At the B3LYP-D4/C-PCM with no outer waters level, the aqueous [Ce(C4H4O6)(OH)(H2O)5] complex (distorted pentagonal bipyramidal, doublet, ligand bound by 1 carboxyl O, protonated at alcohol O ×2; ligand, in any protonation state: L-tartrate) shows a r(Ce–O_carboxyl) of 2.473 Å, a Ce–OH distance of 2.196 Å, a shortest Ce–O(water) distance of 2.575 Å and a length of the longest cerium–water bond of 2.635 Å.
At the rev-vdW-DF2 on r2SCAN+rVV10 geometries level, one H2O molecule in amorphous Nb2O5 (at one cell's lowest site, centred 1.66 Å from the nearest atom of the undisturbed glass, closest contact H to O 1.54 Å) (remark: not checked against measurements; a learned potential made the glass; bonds of the glass change; for the intact gas, which may also react with the glass; counted from a lower form of the glass) shows an incorporation energy E_inc (free-gas reference, negative means bound) of -0.90 eV.
According to HSE06 hybrid DFT, a Ga vacancy near the interface of Al2O3 on Ga-terminated GaAs(001) (9.0 Å into the GaAs from interface 2, the lower cation-terminated (001) face of GaAs against Al2O3, at a site bonded to 4 As) (remark: one site in one model; this method missed its lab check; includes rebonding) has a vertical transition level relative to the valence band maximum of GaAs, q = -2 → -3 of 1.04 eV, an E_relax after vertical transition (-2 → -3) of 0.30 eV, a vertical transition level relative to the valence band maximum of GaAs, q = -3 → -2 of 0.59 eV, an E_relax after vertical transition (-3 → -2) of 0.15 eV and a mass-weighted structural difference between the equilibrium geometries in charge states -2 and -3 of 4.9 amu^½ Å.
At the r2SCAN ΔSCF on r2SCAN+rVV10 geometries level, a C atom (in C2H6N; bonded to 3 H and N; one of 2 alike) of reacted SiMe3(NMe2) (split into C3H9Si (on O) and C3H9N (with CH3 from the slab, with no bond to the surface)) on α-cristobalite SiO2(101) surface with 4.9 OCH3 groups per nm² (adsorbed at an areal density of 0.61/nm²) (remark: its lab check passed, but had no case like this; other products may be lower) shows a binding energy E_b of the carbon 1s level with respect to the vacuum level of the surface without adsorbates (calibrated to one measured line) of 290.14 eV.
At the r2SCAN ΔSCF on r2SCAN+rVV10 geometries level, an Al atom (bonded to 2 C and Cl, and to F of the surface) of intact adsorbed AlMe2Cl on Si(100)-(2×1), with one F on each dimer atom (coverage 0.85 per nm²) (remark: its lab check passed, but had no case like this; its calibration, in a metal, may not carry over; at best metastable, as a reacted form is lower) shows a binding energy E_b of the aluminum 2p3/2 level with respect to the vacuum level of the surface without adsorbates (calibrated to one measured line) of 79.54 eV.
According to HSE06 hybrid DFT, N substituting for O near the interface of Al2O3 on GaN(0001) (N-face (000-1) GaN/a-Al2O3 interface 2, site 4.6 Å into the Al2O3, bonded to 3 Al) (remark: one site in one model; this method missed its lab check) has a 0/-1 trap level above the valence band edge of amorphous Al2O3 of 2.68 eV and a trap depth below the conduction band of amorphous Al2O3, 0/-1 transition of 2.76 eV.
According to r2SCAN ΔSCF on r2SCAN+rVV10 geometries, a surface In atom (bonded to 3 P, and to N of the adsorbate; 0.4 Å below the adsorbate-free surface's top heavy atom; one of 2 alike) beside intact adsorbed Hf(NMe2)4 on clean (110)-oriented InP surface (adsorbed at an areal density of 0.68/nm²) (remark: its lab check passed, but had no case like this; its calibration, in a metal, may not carry over) has a binding energy E_b of the indium 3d5/2 level with respect to the vacuum level of the surface without adsorbates (calibrated to one measured line) of 449.15 eV.
According to r2SCAN+rVV10 on r2SCAN geometries, (100) cleavage of orthorhombic Si2 Ti1 (space group Cmcm) (C49 phase with a < c < b, cleaved so that one atomic plane's atoms go partly to each side, leaving 1 Ti and 1 Si per cell on top of one surface and 1 Ti and 3 Si per cell on the other) (remark: not checked against measurements; r2SCAN probably overstates the clean faces' magnetism) has a relaxed cleavage energy (sum over both faces, 1×1 cell) of 4.59 J/m^2.
At the PBE0-D3(BJ)/SMD//B3LYP-D4 level, the aqueous cleavage of the Si-O bond of SiH3-OH by acid hydrolysis with H3O⁺ (3 further explicit waters, etchant at 1 mol/L, associative path) (remark: this method missed its lab check; probably too high, as the hydronium must stay beside the bond) shows a Gibbs free energy of the reactant complex relative to the separated reactants at 25 °C of 23.1 kJ/mol, a G(adduct intermediate) − G(separated reactants) at 25 °C of 46.6 kJ/mol and a free energy of the product complex with respect to the isolated reactants at 25 °C of 23.6 kJ/mol.
At the rev-vdW-DF2 level, an ordered monolayer of the carboxylic acid C12H24O3 (R-COOH → RCOO* + ½ H2, R = 11-hydroxyundecyl) on Ir(111) (clean surface) (3.93 molecules per square nanometre, with 1 in the computational cell) (remark: not checked against measurements; a thicker slab probably binds a little more strongly) shows an energy change per molecule on reaction of the gas with the uncoated surface (negative if energy is released) of -1.68 eV and a monolayer formation energy per unit area from the uncoated surface and the gas (negative if favourable) of -6.6 eV/nm².
According to harmonic transition-state theory on r2SCAN+rVV10//rev-vdW-DF2, the reaction Al(CH3)2Cl* → Al(CH3)Cl* + CH3* on Al-terminated γ-TiAl(110) precovered with 8.8 CH3 per nm² (slab area 1.37 × 10⁻¹⁴ cm² per cell) (remark: the same calculation in rev-vdW-DF2 missed its lab check on clean surfaces' barriers; the layer has a lower arrangement that the search missed; the barrier may be too high, as the path starts above the reactants' lowest state; the saddle has no imaginary mode on a rigid slab; the surface itself rearranges; counts from the reactant's rearranged layer; the top may be too high, as its layer is in a higher form than the reactant's; the search may have missed a lower arrangement of the layer; may include a further rebuilding of the surface; the layer is metastable; any barrier to entering the layer is left out; DFT didn't follow the whole path; the slab's lower magnetic state isn't used; may be too fast, as any rise to the separated fragments isn't counted) has a base-10 logarithm of the reaction probability per incident gas molecule at 300 °C, if not blocked by the layer of -6.2.
At the harmonic transition-state theory on optB88-vdW//rev-vdW-DF2 level, the reaction Ru(CH3)Cp(CO)2* + H* → Ru(CH3)(CO)2* + CpH* on Ru(0001) (remark: the same calculation in rev-vdW-DF2 missed its lab check on barriers; a ligand is bound by another atom than usual; only an estimate, as no saddle converged) shows a log10 of the reverse rate constant in s⁻¹ at 300 °C, per site at unit coverages of 2.7.
At the RPBE on rescaled rev-vdW-DF2 geometries level, a subsurface F interstitial in CoAl(110) (Al/Co termination) (weakest-bound of 7 F_ads per cell (10.3 nm⁻²) taken to its lowest-energy site with depth between 2.15 and 4.3 Å, the rest remaining F_ads) (remark: the same calculation in rev-vdW-DF2 missed its lab check on pure metals; reference state: magnetic, but relaxed without spin; reference state: metastable, as a structure with another adatom moved lies lower) shows an energy relative to adsorbed F of 3.98 eV.
According to r2SCAN meta-GGA, an added Pt atom in a-Ta4N5 (starting positions at the largest voids, after relaxation, mean over sites) (remark: this method missed its lab check; a learned potential made the glass; other atoms move most in some hops; an estimate, as the glass settled further at some sites; some hops end in hardly any well; single hops understate the barrier to diffusion) has an insertion energy at the transition state of the easiest hop, with respect to bulk Pt of 1.97 eV.
According to PBEsol on r2SCAN geometries, Co migration by the vacancy mechanism in ZrC (space group Fm-3m) (on Zr's site, paired with a vacancy of Zr) (remark: the same calculation in r2SCAN missed its lab check; a lower path may be missing) has a diffusion activation energy at constant vacancy concentration of 1.79 eV.
According to r2SCAN meta-GGA, Y_Hf in a stack of (010)-oriented m-HfO2 between (001)-oriented TiN electrodes with an O excess of 3.7 nm⁻² (2.8 Å from the electrode's outermost atomic layer at interface 1, bonded to 6 O, 9.4×10¹³ cm⁻²) (remark: one site in one model) has a defect-induced gain in Bader electrons of the electrode of -0.27, a minimum bond length at the Y atom (Y–O bond) of 2.140 Å and a net Bader charge of the Y atom of 2.25 e.
According to optB86b-vdW on r2SCAN geometries, Os at a substitutional site (OsRe) in hexagonal Re (space group P6_3/mmc) (remark: not checked against measurements) has a solution energy of Os relative to bulk Os of -0.23 eV.
According to PBEsol on HSE06 geometries, a Sn–Be defect pair (SnGa–BeGa) in beta-Ga2O3 (charge +1, spin 1/2, on the Ga site with 4 O at a mean 1.84 Å and the Ga site with 6 O at a mean 2.00 Å, about Cs symmetry, nucleus: Sn with 6 O at 2.02 to 2.09 Å, part of the defect, 3.58 Å from the atom with the most spin) has a net spin within the atom's Voronoi cell of 0.000 electrons.
At the RPBE on r2SCAN geometries level, one impact of a neutral 15 eV Ar atom on bare MgO(100) (incident along the normal, aimed at a point 0.1 Å from the highest Mg atom, on a line that passes 0.10 Å from Mg at the top and 0.09 Å from O 2.1 Å below the top, slab at 0 K, at the moment of the greatest force on the projectile) (remark: not checked against measurements; one trajectory, not a mean) shows a potential energy relative to the slab at rest and the projectile at infinity of 8.07 eV.
At the LDA on r2SCAN+rVV10 geometries level, a freestanding (001)-oriented monoclinic Hf0.5Zr0.5O2 (P21/c) thin film with a thickness of 6 cation layers (2×1 lateral cell, Hf and Zr alternating plane by plane, bare surfaces, 2 La on Hf sites and 1 O vacancy per 53 Å² cell, dopants in the middle layers) (remark: not checked against measurements) shows a La dopant formation energy with hexagonal La2O3 as source and monoclinic HfO2 as sink of 0.308 eV per La.
At the HSE06 ΔSCF on r2SCAN+rVV10 geometries level, an F atom (in F4HMoO; bonded to Mo; accepting an H bond from O; one of 4 alike) of the adsorbed product of the step O-MoF5* + H2O → O-MoF4(OH)* + HF (earlier: MoF6 binds at O-H and loses F as HF) on amorphous InGaZnO4 with 6.9 OH groups/nm² (adsorbed at an areal density of 0.86/nm²) (remark: its lab check passed, but had no case like this; one small patch, and a learned potential made the glass; the surface is metastable, as it has a lower form; the product may have lower forms) shows a binding energy E_b of the fluorine 1s level with respect to the vacuum level of the surface without adsorbates (calibrated to one measured line) of 689.56 eV.
At the PBEsol ΔSCF on HSE06 geometries level, a Hf atom (bonded to 5 O at 1.96 to 2.17 Å; 1.9 Å from the defect's centre; 1.7 Å into the monoclinic HfO2 from the interface) at an O vacancy (charge +1; spin moment 1 μB; 0.8 Å into the monoclinic HfO2 from the interface) in a stack of monoclinic HfO2(001) on amorphous SiO2 (remark: atoms' shifts narrowly missed their lab check; one small model of the interface; the mean of any spin-split line; the frozen core made Hf's shifts 21% too large in test molecules) shows a Hf 4f binding energy shift with respect to the average peak position within the monoclinic HfO2 without the defect of 0.31 eV.
According to DD-r2SCAN, a vacancy–C defect pair (VO–CO) in monoclinic HfO2 (space group P2_1/c) (4-fold Hf-coordinated O site (mean distance 2.20 Å) and 3-fold Hf-coordinated O site (mean distance 2.08 Å), total magnetic moment 0 μB for q = 0 and 1 μB for q = -1) (remark: the host also self-traps holes; such values missed their lab check) has a vertical emission energy for radiative hole capture at charge state -1 of 3.86 eV and a vertical optical transition energy for hole ionization at q = 0 of 6.04 eV.
According to rev-vdW-DF2//r2SCAN+rVV10, the reaction NH3(g) → NH2* + H* (dissociative adsorption; NH2 goes to the In rest atom and H to the In adatom) at an adatom and the nearest rest atom (bare In and bare In) on InN(0001)-(2×2)-In_ad, clean surface (slab model with a 1.30 nm² lateral cell) (remark: r2SCAN+rVV10 missed its lab check on barriers; its electronic state is in doubt; the path was followed in a higher electronic state) has a transition-state energy relative to the separated reactants of 0.24 eV and an activation energy for the back reaction of 1.46 eV.
At the r2SCAN meta-GGA level, an O atom (bonded to 3 In and 1 Ga at 1.86 to 2.56 Å) in amorphous InGaO_x (In/Ga = 2/1) (defect-free, melt-quenched sample 3) (remark: such values missed their lab check; a learned potential made the glass) shows a ¹⁷O NMR quadrupolar coupling parameter C_Q of 4.19 MHz and an EFG asymmetry parameter η of 0.84.
According to binary-encounter-Bethe (BEB) theory on G0W0 levels//ωB97X-D3(BJ), gaseous NiMe2(cod) (name: (1,5-cyclooctadiene)dimethylnickel) (remark: not checked against measurements) has a maximum total electron ionization cross section σ_max of 32.7 Å² and an energy of the electron-impact ionisation cross-section maximum of 78 eV.
At the LAK on r2SCAN geometries level, a Zn atom (bonded to 5 O; 2.53 Å from the defect) at interstitial H (charge +1; as a hydroxyl; nearest metals Zn at 2.4 Å, Zn at 2.5 Å, Zn at 2.6 Å, Zn at 2.7 Å and In at 2.7 Å) in amorphous In-Zn oxide (In:Zn = 1:2) (remark: such values missed their lab check; a learned potential made the glass) shows a ⁶⁷Zn quadrupole coupling constant (C_Q) of 23.1 MHz.
According to BEEF-vdW on rescaled rev-vdW-DF2 geometries, Mo in place of one Si atom 4.5 Å below the Mo/Si-terminated tetragonal MoSi2(110) surface (remark: the same calculation in rev-vdW-DF2 missed its lab check on pure metals) has a substitution energy of Mo for Si relative to bulk Mo and bulk Si of 3.07 eV.
According to r2SCAN+rVV10, the reaction CH2* → CH* + H* (decomposition of an adsorbed fragment; the group's H moves to a surface Ge atom that is bonded to its site) bridging neighbouring atoms of two dimers in one row (Si and Si) on otherwise clean Si0.5Ge0.5(001)-(2×1) coherently strained to Si (−2.0% strain) (slab model with a 2.36 nm² lateral cell) (remark: this method missed its lab check on barriers; a state with two lone dangling bonds may have a lower, spin-polarized form; may include a dimer's change of tilt; one random arrangement of the alloy; other bonds change too; the path was followed in a higher electronic state) has an activation energy for the back reaction of 1.34 eV.
At the TASK on r2SCAN geometries level, cubic ZnS (F-43m) with Ga on 6.25% of the Zn sites (1.6×10²¹ cm⁻³) (periodic array of neutral dopants, at the undoped r2SCAN lattice, no spin-orbit coupling) (remark: not checked against measurements) shows a supercell magnetic moment per dopant atom of 1 μ_B, a Ga local moment of 0.41 μ_B and a magnetic moment on the neighbours of Ga of 0.33 μ_B.
According to r2SCAN+rVV10, a CuInP2S6-type monolayer of AgInP2Se6 (relaxed from a polar start, dipole pointing down) (remark: this method missed its lab check; it has no polar well) has a mobile-cation height above the midplane of -0.007 Å.
At the HSE06 ΔSCF on r2SCAN geometries level, a vacancy–Te defect pair (VGa–TeP) in 3C-GaP (charge -2, atom: Te with 3 Ga at 2.61 Å, part of the defect) (remark: such values missed their lab check, which had only other elements; one k-point can split like atoms by about 0.3 eV) shows a Te 3d XPS chemical shift vs. Te on the P site (q = +1) of -1.34 eV.